First-principles data

compound, system, theory, remark, "E_coads (both molecules before reaction, negative when bound) [eV]", ΣE(isolated products) − ΣE(isolated reactants) [eV], final-state energy relative to the separated reactants (products still adsorbed) [eV], E(both gaseous products desorbed) − E(both adsorbed) [eV]
a-SiO2 with a free-OH surface coverage of 1.4 groups/nm², "etch step (*O)3Si(OH) + HF(g) + HF(g) → (*O)3SiF + HF(g) + H2O(g) (HF replacing OH, with a second HF as the proton's relay), at the Si that starts bonded to O at 1.62, O at 1.63, O at 1.65 and O at 1.66 Å, whose 1.62 Å bond breaks, 1.45 nm² cell", HSE06-D3(BJ)//r2SCAN+rVV10, "not checked against measurements; one patch of a glass that a learned potential made; one site of one small amorphous model; the surface is metastable, as it has a lower form", -1.27, -0.36, -0.83, 0.47